Simulation summary

With LAK on r2SCAN geometries, we obtain for an O atom (bonded to 1 Ga and 2 Zn at 1.81 to 1.93 Å) in low-density amorphous InGaZnO₄ (4.75 g/cm³) (pristine structure from quench run 8) (remark: such values missed their lab check; a learned potential made the glass) a NQCC C_Q for ¹⁷O of 4.77 MHz.

Calculations on an O atom (bonded to 2 In and 1 Zn at 1.90 to 2.10 Å) in amorphous In-Ga-Zn oxide (In:Ga:Zn = 4:2:3) (defect-free, quenched sample 6) with HSE06 on r2SCAN geometries (remark: such values missed their lab check; a learned potential made the glass) yield a NQCC C_Q for ¹⁷O of 6.30 MHz.

Calculations on an O atom (bonded to 3 In and 1 Zn; 2.82 Å from the defect) at an O vacancy holding two H (charge 0; as two H on metals; the missing O was bonded to 2 In, 1 Ga and 1 Zn; nearest metals Ga at 2.0 Å, In at 2.4 Å, Zn at 2.4 Å, In at 2.5 Å and In at 3.2 Å) in amorphous mixed oxide of indium, gallium and zinc in the atomic proportions 4:1:1 with r²SCAN (remark: such values missed their lab check; a learned potential made the glass) yield a NQCC C_Q for ¹⁷O of 2.22 MHz and an asymmetry parameter η of the electric field gradient tensor of 0.67.